[r²SCAN] A-type lanthanum oxide, substitutional Zn on the La site, μ_tot(q = +2) = 3 μB, μ_tot(q = +1) = 2 μB (remark: the same atoms are lower as another defect; the spin is unsure; one charge would lose its carrier to a band; such values missed their lab check): ΔE_rel at q = +1, initial geometry q = +2 = 0.71 eV
[r2SCAN-D4//ωB97X-D3(BJ)] F atom elimination from SnF2Cl upon gas-phase electron capture to leave the SnFCl⁻ anion (remark: not checked against measurements): thermochemical threshold Eth(0 K) = 1.52 eV
[r²SCAN] ZrO2 (polar orthorhombic, No. 29) doped with Nb on 3.12% of cation sites and N on 1.56% of anion sites, stress-free cell, one SQS of composition Zr31NbO63N, uniform +P to -P reversal, polar ↔ spacer layers (remark: not checked against measurements): energy difference between the reversed and initial states at fixed dopant positions = 1.8 meV per formula unit, Ps along c (ΔP/2) = 51.9 μC cm⁻²
[DD-PBE0 on HSE06 geometries] monoclinic zirconia (No. 14), pair made of substitutional F on the O site and a H interstitial defect, charge +1, spin 1/2, on the O site with 3 Zr at a mean 2.09 Å, about C1 symmetry, nucleus: Zr with 6 O at 2.11 to 2.21 Å and 1 F at 2.23 Å, with the most spin (remark: not checked against measurements; this charge is never the stable one): quadrupolar coupling constant of ⁹¹Zr = -28.4 MHz
[r²SCAN] a-InGaZnO4, O atom (bonded to 1 In and 2 Ga; 3.95 Å from the defect) at interstitial H (charge +1; as a hydroxyl; nearest metals Ga at 2.5 Å, In at 2.6 Å, In at 2.7 Å, In at 2.9 Å and Ga at 2.9 Å) (remark: not checked against measurements; a learned potential made the glass; includes a lasting rearrangement of the glass; without the cell's charged background, about 0.2 eV higher per unit of positive charge; with the core hole its sign may differ): initial-state contribution to the O 1s binding energy shift from the average over O atoms in the defect-free film = 0.00 eV, ΔEB(O 1s, initial state) with respect to the same site in the defect-free cell = -0.22 eV
[r2SCAN on HSE06 geometries] m-hafnium oxide, substitutional Mo on the Hf site, -2 charge state, S = 1, near-C1 symmetry (remark: this charge is never the stable one): summed spin population Σρ(Hf) = -0.10 electrons, summed spin population Σρ(Mo) = 1.82 electrons, summed spin population Σρ(O) = 0.28 electrons
[optB88-vdW//rev-vdW-DF2] HCHO on the Al-terminated (110) surface of Al3Ti (remark: the same calculation in rev-vdW-DF2 missed its lab check): surface binding energy of the adsorbate, Eb (negative if bound) = -1.70 eV, formation energy referenced to gas-phase CH4, H2O and H2 = 0.56 eV
[rev-vdW-DF2//r2SCAN+rVV10] native copper oxide modeled as Cu2O(100) with 5.6 bridging OH nm⁻², reaction Mo(cht)(CO)3 → C10H7MoO3* + H* (by C-H scission; Mo(cht)(CO)3 = tricarbonyl(cycloheptatriene)molybdenum), slab cell with a surface area of 1.43 nm² (remark: not checked against measurements): reaction energy with the products still adsorbed, referenced to the separated reactants = 0.51 eV
[harmonic transition-state theory on optB88-vdW//rev-vdW-DF2] the reaction Rh(cyclo[C(CH2)CHCHCHCH])(chd)* → Rh(chd)* + cyclo[C(CH2)CHCHCHCH]* on Rh(211), chd: 1,3-cyclohexadiene (remark: the same calculation in rev-vdW-DF2 missed its lab check on barriers; a bond is so stretched that an adsorbate may be little more than its pieces; no saddle, as the path falls straight to the products): log10 k_fwd (s⁻¹) at 200 °C = 11.8, log10 k_fwd (s⁻¹) at 300 °C = 12.0, log10 k_fwd (s⁻¹) at 400 °C = 12.1
[optB88-vdW//r2SCAN+rVV10] bare TiN(100), reaction [C2H3O2]* + Ru(EtCp)(dmpd) → dmpd* + [C2H3O2]Ru(EtCp)* (Ru(EtCp)(dmpd) = (2,4-dimethylpentadienyl)(ethylcyclopentadienyl)ruthenium) at a full inhibitor layer of acetic acid (bound by AcOH → C2H3O2* + ½ H2; 5.6 per nm²), less one molecule per cell,, 1.78 nm² cell (remark: not checked against measurements; from a constrained structure, not a true saddle): transition-state level, with the zero of energy at the separated reactants = 3.07 eV, ΔE‡ (from the adsorbed state) = 4.52 eV
[optB88-vdW//rev-vdW-DF2] Mo3Al8 (C2/m) (remark: not checked against measurements): Gf at 200 °C (harmonic phonon calculation) = -0.298 eV atom⁻¹, Gf at 300 °C (harmonic phonon calculation) = -0.292 eV atom⁻¹, Gf at 400 °C (harmonic phonon calculation) = -0.286 eV atom⁻¹
[HISS] α-alumina, Ir interstitial defect, total spin moment of 0 μB in the +3 charge state and 1 μB in the +2 charge state, with a metastable structure in the +3 charge state (remark: the same atoms are lower as another defect; such values missed their lab check): emission FWHM at 0 K for hole capture in charge state +2 = 0.87 eV
[r2SCAN+rVV10] amorphous Si36N22C28H54 (SiCN:H, [H] = 39 at.%), reaction Si-CH3 + HF → Si-F + CH4 of one molecule with one Si-CH3 bond, for one representative 1.86 Å Si–C bond, attacked Si coordinated by 3 N and 1 C, leaving C by 3 H and 1 Si, at 109°, 112° and 113° to the breaking bond (remark: barely checked against measurements; the glass is a bond-switching model; probably about 0.2 eV too low, to judge by coupled cluster on molecules): transition-state energy relative to the gas-phase molecule and pristine glass = 1.33 eV, transition-state energy above the molecule's lowest state beside the bond = 1.85 eV
[r2SCAN ΔSCF on HSE06 geometries] Al2O3 layer on the (110) surface of In0.5Ga0.5As, O atom (bonded to 3 Al at 1.75 to 1.84 Å; 4.0 Å into the amorphous Al2O3 from the interface) in a stack (remark: atoms' shifts narrowly missed their lab check; one small model of the interface; the alloy is an ordered stand-in): O 1s BE shift (reference: mean peak position inside the amorphous Al2O3 film) = 0.40 eV
[ωB97X-D3(BJ)] formation of Al(SiH2CH3)(CH3)Cl from Al(CH3)2Cl and SiH2 via gas-phase insertion: entropy of reaction at 298 K and 1 bar = -147.3 J/(mol K), zero-point vibrational energy contribution to the heat of reaction = 18.3 kJ mol⁻¹
[B3LYP-D4/C-PCM with no outer waters] [Cu(SO3)(H2O)3] species in an aqueous medium, square pyramidal, doublet, ligand bound by 2 O; ligand, in any protonation state: sulfite: internuclear distance between the most positively charged H and the O bonded to it = 0.972 Å, vibrational ZPE = 221.3 kJ mol⁻¹, number of atoms directly bonded to the copper atom = 5
[r2SCAN on HSE06 geometries] C-type yttrium oxide, O-site vacancy, charge +1, spin 1/2, about C1 symmetry, nucleus: Y with 5 O at 2.21 to 2.31 Å, with the most spin (remark: hardly checked against measurements for such a metal; the orbital term is left out, and may be large; the isotropic part lacks core polarization): isotropic HFCC of ⁸⁹Y = -64.9 MHz, A_dip(⁸⁹Y) (A∥ = A_iso + 2A_dip) = -7.03 MHz
[r2SCAN+rVV10] isolated Ru adatom on clean, distorted cubic TaN(100), not reacted with the substrate (remark: this method missed its lab check; rests on an intact structure that is metastable against reacting with the surface; the slab's magnetism may be an artefact; a soft, vacancy-free slab, unlike the real crystal): adsorption energy relative to the isolated gas-phase atom (positive = exothermic) = 4.48 eV
[r2SCAN+rVV10//rev-vdW-DF2] MoH2Cp2 adsorbed on Si-terminated Mo5Si3(110) (remark: the same calculation in rev-vdW-DF2 missed its lab check on binding energies): adsorption free energy in the harmonic approximation at 200 °C and 10 Pa = -0.33 eV, adsorption free energy in the harmonic approximation at 300 °C and 10 Pa = -0.05 eV, adsorption free energy in the harmonic approximation at 400 °C and 10 Pa = 0.23 eV
[harmonic transition-state theory on rev-vdW-DF2] the reaction CHCHCHCHCH* → CHCHCH* + C2H2* on Ni/Si-terminated NiSi(111) (remark: this method missed its lab check on barriers): log10 k_fwd (s⁻¹) at 200 °C = 4.3, log10 k_fwd (s⁻¹) at 300 °C = 5.8, log10 k_fwd (s⁻¹) at 400 °C = 7.0, log10(k_rev/s⁻¹) at 300 °C, per site at unit coverages = -0.1
[HSE06] Si on S's site in free-standing monolayer 1T-SnS2 (remark: the same atoms are lower as another defect; such sites, shapes and spins missed their lab check): net spin polarization N_↑ − N_↓ in the 0 charge state = 0.0 Bohr magnetons, shortest Si–S bond length, charge state 0 = 2.15 Å, Bader charge of the Si atom in charge state 0 = 0.81 e, net spin polarization N_↑ − N_↓ in the -1 charge state = 1 Bohr magnetons, shortest Si–Sn bond length, charge state -1 = 2.59 Å, Bader charge of the Si atom in charge state -1 = -0.01 e
[r²SCAN] oxygen at the (11-23)[1-100] symmetric tilt grain boundary in hcp ruthenium, Γ = 1/0.83 atoms/nm² (remark: only its sign was checked against measurements; the host has moments that may be an artifact): Rice-Wang change in cleavage work per impurity atom (negative when embrittling), impurity at its minimum-energy site on either cleaved surface = -2.55 eV, ΔW_sep (solute at its lowest-energy fracture-surface site) = -0.49 J/m2
[optB88-vdW//rev-vdW-DF2] MoF2(a) → MoF(a) + F(a) on the Mo(110) facet (remark: this method puts whole depositions too far uphill): ΔrE for separately adsorbed species = 0.30 eV
[scalar-relativistic LDA] an isolated pair of neutral As and Sn atoms, lowest electronic state found, relative to the separate atoms (remark: not checked against measurements): two-body interaction energy at 0.7 Å separation = 792.8 eV, two-body interaction energy at 0.8 Å separation = 484.2 eV, two-body interaction energy at 0.9 Å separation = 294.1 eV, two-body interaction energy at 1 Å separation = 179.9 eV, two-body interaction energy at 1.1 Å separation = 112.0 eV, two-body interaction energy at 1.2 Å separation = 70.75 eV
[r2SCAN+rVV10] CaTiO3 with the perovskite structure, epitaxial (001) film fully strained on SrVO3, P21/m phase (remark: not checked against measurements): O contribution to the valence band maximum = 0.96, CBM Ti fraction = 0.95
[rev-vdW-DF2] CH2CH2OH(a) → CH2CHOH(a) + H(a) on the Ni(111) facet (remark: not checked against measurements): ΔrE for separately adsorbed species = -0.35 eV
[transition-state theory on r2SCAN+rVV10] single copper adatom on W(110) whose surface layer is a quarter Sb (remark: not checked against measurements; a lower route may have been missed; the added element's arrangement is assumed): hopping rate per path in the easiest direction at 25 °C = 0.34 s⁻¹, hopping rate per path in the easiest direction at 100 °C = 140 s⁻¹, hopping rate per path in the easiest direction at 250 °C = 130000 s⁻¹, hopping rate per path in the easiest direction at 400 °C = 5.9e+06 s⁻¹
[r2SCAN+rVV10] polar o-HfO2 with 6.25% of the cations replaced by Nd and 1.56% of the O sites left vacant as compensation, (001) film, in-plane biaxial strain -2%, a single quasi-random Hf30Nd2O63 configuration (remark: not checked against measurements): average clamped static dielectric constant = 20.6, out-of-plane static dielectric constant at fixed strain = 22.8, mean optical dielectric constant = 4.72, κ along the long axis a (static, fixed strain) = 18.0, clamped static relative permittivity along b = 20.9, static dielectric constant along the polar c axis at fixed strain = 22.8
[a collision-limit estimate on r2SCAN-D4//PBE0-D3(BJ)] gas-phase reaction Ti(NCO)(NMe2)3 → Ti(NMe2)3 + NCO (remark: not checked against measurements): upper limit of log10 k∞ (k∞ in s⁻¹) at 200 °C = -34.9, upper limit of log10 k∞ (k∞ in s⁻¹) at 300 °C = -25.6, upper limit of log10 k∞ (k∞ in s⁻¹) at 400 °C = -19.0
[r2SCAN+rVV10] CF2* on bixbyite In2O3(111) fluorinated with 3.4 bridging F per nm², coverage 0.56 per nm², reacted: split into CF (on O) and F (on In), 1 C-F bond opened (remark: not checked against measurements; electrons probably enter the slab's conduction band, so it's sensitive to the cell and method; other products may be lower): reactive adsorption energy relative to the gas-phase molecule (negative = exothermic) = -2.80 eV
[LAK] orthorhombic BaCu2P4 (No. 70), relaxed using the r2SCAN functional, a the shortest axis and c the longest: areal ballistic conductance for transport normal to the (111) plane = 0.0501 ×10¹⁵ S/m²
[PBEsol on r2SCAN+rVV10 geometries] (0001)-oriented wurtzite AlN between shorted (110)-oriented vanadium electrodes, film: 8 cation layers, single domain, electrodes: BCC V strained to film, interfaces: abrupt (remark: not checked against measurements): out-of-plane E-field in the film (negative if depolarizing) = 5.5 MV/cm